Compound  Space group  Theory  Result
CaIn₆Sn  No. 225  r²SCAN  density 6.66 g/cm³; cohesive energy 2.63 eV/atom; states at Fermi level 0.40 per eV per atom
K₅V₃F₂₀  No. 2  r²SCAN+rVV10  density 3.12 g/cm³; energy above competing phases 28 meV/atom; cohesive energy 4.40 eV/atom
CsIClF  No. 160  r²SCAN  density 3.96 g/cm³; energy above competing phases 45 meV/atom; cohesive energy 2.65 eV/atom
RePCl  No. 14  r²SCAN  density 7.42 g/cm³; energy above competing phases 180 meV/atom; cohesive energy 4.53 eV/atom
ZrSbAs  P4/nmm  r²SCAN  density 7.11 g/cm³; cohesive energy 4.33 eV/atom; states at Fermi level 0.322 per eV per atom
La2Ge2Br  I41/amd  r²SCAN  density 5.73 g/cm³; energy above competing phases 33 meV/atom; cohesive energy 4.68 eV/atom; states at Fermi level 0.32 per eV per atom
ordered In₀.₅Ga₀.₅I  No. 38  r²SCAN+rVV10  density 5.40 g/cm³; energy above competing phases 63 meV/atom; cohesive energy 2.55 eV/atom
Sc₂MgRe  No. 225  r²SCAN  density 6.61 g/cm³; energy above competing phases 155 meV/atom; cohesive energy 4.33 eV/atom; states at Fermi level 0.93 per eV per atom